Computed values

elementary step NH3* → NH2* + H* on CO-covered Ru(0001) with 9.8 preadsorbed CO per nm², slab cell with a surface area of 1.02 nm² by optB88-vdW//rev-vdW-DF2 (remark: the same calculation in rev-vdW-DF2 missed its lab check on clean surfaces' barriers; any barrier to entering the layer is left out) -> transition-state level on the energy profile, with the gas-phase reactant as zero 0.06 eV
the reaction MoOCl4* → MoOCl3* + Cl* on Mo(321) precovered with 10.8 H per nm², 1.11 nm² cell by r2SCAN+rVV10//rev-vdW-DF2 (remark: the same calculation in rev-vdW-DF2 missed its lab check on clean surfaces' barriers; any barrier to entering the layer is left out; the top lies below the separated reactants or products) -> transition-state level on the energy profile, with the gas-phase reactant as zero -5.82 eV
reaction Rh(C2H4)2(Cp)* → Rh(C2H4)(Cp)* + C2H4* on Rh(111) precovered with 5.1 O per nm², slab cell with a surface area of 1.57 nm² by rev-vdW-DF2 (remark: this method missed its lab check on clean surfaces' barriers; any barrier to entering the layer is left out; only an estimate, as no saddle converged) -> transition-state level on the energy profile, with the gas-phase reactant as zero 0.14 eV